Simulation summary

RPBE predicts that N at the Σ3 (112)[1-10] symmetric tilt grain boundary in bcc Mo (one solute atom per 0.73 nm²) (remark: only its sign in r2SCAN was checked against measurements) has a Rice-Wang change in cleavage work per impurity atom (negative when embrittling), impurity at its minimum-energy site on either cleaved surface of -0.75 eV.
r2SCAN predicts that zinc blende AlN with Mg on 25% of the cation sites and Mo on 8.33% of the cation sites (stress-free, one quasi-random Al32Mg12Mo4N48 cell) (remark: not checked against measurements) has an a-axis lattice constant of 4.484 Å.
r2SCAN with semicore states gives a Zn atom (bonded to 5 O at 1.98 to 2.18 Å) in amorphous In-Ga-Zn-O (In:Ga:Zn = 2:2:1) (pristine, quenched model 8) (remark: such values missed their lab check; a learned potential made the glass) an electric quadrupole interaction constant C_Q(⁶⁷Zn) of -22.5 MHz.
PBEsol gives wurtzite GaN alloyed with B at 4.17% of the cation sites (cell and ions relaxed to zero stress, one Ga₄₆B₂N₄₈ SQS cell, single ferroelectric domain) (remark: not checked against measurements) a 33 component of the piezoelectric stress tensor e of 0.71 C/m2, a 31 component of the piezoelectric stress tensor e of -0.41 C/m2, a 15 component of the piezoelectric stress tensor e of -0.27 C/m2 and an effective piezoelectric stress coefficient e31,f of a clamped film of -0.59 C/m2.
CCSD(T)//ωB97X-D3(BJ) gives the gas-phase electron-impact dissociative ionization e + TaF₃(OH) → TaF₂(OH)⁺ + F + 2e (remark: not checked against measurements) an E_th (thermochemical, 0 K) of 13.21 eV.
r2SCAN+rVV10 gives wurtzite-structure GaN with 18.8% cation-site occupancy by zirconium and 6.25% charge-compensating metal-site vacancies (zero pressure, single Ga₃₆Zr₉N₄₈ SQS realization, uniform (no nucleation or domain walls) switching through the layered hexagonal structure) (remark: this method missed its lab check; includes an atom's hop to another site; real films switch at far lower fields) a homogeneous-switching coercive field from the path's steepest slope, forward of 39.0 MV/cm and an intrinsic coercive field for backward switching, from the steepest slope of the energy path of 27.2 MV/cm.
r2SCAN+rVV10 with HSE06 band edges predicts that La on Mo's site in 3R-MoS2 in R3m (remark: less sure for a partly filled d or f shell; a charge may not be stable; this method missed its lab check) has a (-2/-3) CTL above the VBM of 1.23 eV and a (-2/-3) CTL below the CBM of 0.20 eV.
harmonic transition-state theory on optB88-vdW//rev-vdW-DF2 gives the elementary step W(C₂H₅)F* + * → W(C₂H₅)* + F* on W(110) (remark: the same calculation in rev-vdW-DF2 missed its lab check on barriers) a log10 of the rate constant of the forward reaction in s⁻¹ at 200 °C of 1.2, a log10 of the rate constant of the forward reaction in s⁻¹ at 300 °C of 3.2, a log10 of the rate constant of the forward reaction in s⁻¹ at 400 °C of 4.6 and a base-10 logarithm of the per-site reverse rate constant in s⁻¹ at 300 °C and unit coverages of 10.7.
a collision-limit estimate on ωB97M(2)//PBE0-D3(BJ) gives the gas-phase reaction MgCp(NHMe) → MgCp + NHMe (remark: not checked against measurements) an upper bound on log10(k∞/s⁻¹) at 200 °C of -15.6, an upper bound on log10(k∞/s⁻¹) at 300 °C of -9.7 and an upper bound on log10(k∞/s⁻¹) at 400 °C of -5.6.
r2SCAN gives an interstitial O₂ molecule in 1:3:6 amorphous In-Ga-Zn oxide (ratio In:Ga:Zn) (defect charge state 0, spin-1 O₂ molecule, neither O metal-bound) (remark: a learned potential made the glass) an O–O bond distance of 1.205 Å, a highest harmonic LVM wavenumber of the defect in a rigid host of 1603 1/cm and an average net Bader charge on that O of -0.03 e.
rev-vdW-DF2 gives substitutional defect Ge_Ga in an unsupported GaS sheet one monolayer thick (remark: such values missed their lab check) a (+1/0) CTL above the VBM of 1.50 eV, a (+1/0) CTL below the CBM of 0.93 eV, a (+1/0) transition level referenced to vacuum of -4.94 eV, a (0/-1) CTL above the VBM of 2.05 eV, a (0/-1) CTL below the CBM of 0.38 eV and a (0/-1) transition level referenced to vacuum of -4.40 eV.
LAK with a full core hole on r2SCAN geometries gives an O atom (neighbours Ga at 1.80 Å (which has 4 O), Zn at 1.92 Å (4 O), In at 2.08 Å (5 O)) in amorphous In-Ga-Zn-O (In:Ga:Zn = 1:1:2) (pristine, quenched model 2, 1 eV broadening, energies calibrated against the measured ZnO peak) (remark: such values missed their lab check; a learned potential made the glass) a X-ray absorption onset E_onset at the O K edge (0.25 Mb criterion) of 532.08 eV, an intensity-weighted mean energy of the O K-edge absorption (528–548 eV) of 538.34 eV and an energy of the absorption maximum in the single-peaked O K-edge spectrum of 536.5 eV.
optB88-vdW//rev-vdW-DF2 gives the elementary step CH₃CH₂CHCH₂* + * → CH₃CHCHCH₂* + H* on Ir(111) (remark: not checked against measurements) a reaction energy relative to isolated adsorbed species, without coadsorbate interactions of -0.42 eV.
r2SCAN+rVV10 gives a shorted capacitor of wurtzite GaN (0001) between N-ended TiN(111) electrodes (8 cation planes thick, rock-salt TiN strained to fit the film, abrupt single-domain model) (remark: this method missed its lab check; the electrode is strained by up to 6.6%; an electrode reconstructed; sensitive to the k-mesh; includes any change in the interface's bonding) an electron barrier change ΔΦ_n upon polarization switching (away from the electrode minus toward it) of 0.10 eV, a switching-induced shift of the electron injection barrier, extrapolated to a thick film (P away from minus toward the electrode) of 0.10 eV and an effective screening length of the electrodes of 0.003 Å.
PBEsol+SOC + Landauer transport gives the bcc Ta(110) / MnP-type NiSi(010) junction (written bottom/top, 11:3 surface unit cells matched, mismatch strain up to 0.8%, each crystal twisted by 7° from the previous one (close-packed rows)) (remark: the same calculation in r2SCAN missed its lab check on sharp joins of pure metals; an idealized interface; a lower structure may exist) a specific resistance (resistance × area) of 2.03 fΩ m², an electron reflection coefficient R (mean), bottom Ta side incidence of 82.2 %, a mean electron reflection probability for incidence from the upper NiSi of 44.7 % and an area-normalised Landauer conductance, G/A of 0.3125 ×10¹⁵ S/m².
a collision-limit estimate on PBE0-D3(BJ) with Lindemann falloff gives the gas-phase reaction Ru(EtCp)2 → Ru(EtCp) + EtCp (remark: not checked against measurements) a lg(k_upper / s⁻¹) at 300 °C, 100 Pa of N₂ of -29.8.